Calculated properties

Calculations on Co3 Ir5 Nb4 in P2/m, No. 10 with DFT (PBEsol) (remark: doubtful: the cell and its end members may not have kept one structure) yield an energy of mixing from NbCo2 and NbIr2 in the Fd-3m structure of -80.54 meV/atom.